Task: estimate the PET-OMAD-S (machine-learned potential) result for SrAg₂Si₂ (space group I4/mmm) (+2% biaxial strain in the (001) plane).
Answer: E(ε) − E(0) 5.396 meV atom⁻¹ and average of the two in-plane principal stresses (tension taken as positive) 2.291 GPa

Task: estimate the CHGNet 0.3.0 (machine-learned potential) result for an isolated sheet of Ta₄MoS₁₀ (+3.2% biaxial strain in its plane).
Answer: E(ε) − E(0) 19.35 meV atom⁻¹ and mean normal membrane stress (tension positive) 2.980 N/m

Task: estimate the PET-OMat-S (machine-learned potential) result for CrGa₄ (space group C2/m) (-2% biaxial strain in the (001) plane) (remark: doubtful: it relaxed to a cell whose proportions differ from the given one's by over 8%).
Answer: E(ε) − E(0) 6.149 meV atom⁻¹ and average of the two in-plane principal stresses (tension taken as positive) -3.171 GPa

Q: What does LAK give for rutile SnO2 (space group P42/mnm) (+2.4% biaxial strain in the (110) plane)?
A: The E(ε) − E(0) is 21.71 meV atom⁻¹ and the average of the two in-plane principal stresses (tension taken as positive) is 11.71 GPa.

Task: estimate the PBE+D4 result for perovskite KMgF₃ (space group Pm3̄m) (-1.5% uniaxial strain along [110]).
Answer: E(ε) − E(0) 1.038 meV atom⁻¹ and axial stress under uniaxial loading (tensile positive) -1.671 GPa

Task: estimate the Vashishta (force field) result for α-cristobalite SiO₂ (-1% uniaxial strain along [001]).
Answer: E(ε) − E(0) 0.118 meV atom⁻¹ and axial stress under uniaxial loading (tensile positive) -0.253 GPa

Q: What does r²SCAN give for ZrSi₄GeN₈ (space group I4̄) (+1.6% biaxial strain in the (001) plane)?
A: The E(ε) − E(0) is 4.103 meV atom⁻¹ and the average of the two in-plane principal stresses (tension taken as positive) is 4.029 GPa.

Task: estimate the PBEsol result for ZnTe (space group F-43m) (+2% biaxial strain in the (001) plane).
Answer: E(ε) − E(0) 3.624 meV atom⁻¹

Task: estimate the PBE result for ordered Na₀.₂₅Rb₀.₇₅H (space group Pmmm) (-0.5% uniaxial strain along [010]).
Answer: E(ε) − E(0) 0.142 meV atom⁻¹ and axial stress under uniaxial loading (tensile positive) -0.127 GPa

Task: estimate the MACE-MPA-0 (machine-learned potential) result for Mn6InGaN2 (space group P4/mmm) (-3% biaxial strain in the (001) plane).
Answer: E(ε) − E(0) 16.69 meV atom⁻¹ and average of the two in-plane principal stresses (tension taken as positive) -8.070 GPa

Task: estimate the PBEsol result for SnS (space group Pnma) (-2.4% biaxial strain in the (010) plane).
Answer: E(ε) − E(0) 5.918 meV atom⁻¹ and average of the two in-plane principal stresses (tension taken as positive) -1.726 GPa

Q: What does MACE-MPA-0 (machine-learned potential) give for V₄Zn₅ (space group I4/mmm) (+0.8% biaxial strain in the (001) plane)?
A: The E(ε) − E(0) is 0.593 meV atom⁻¹ and the average of the two in-plane principal stresses (tension taken as positive) is 0.854 GPa.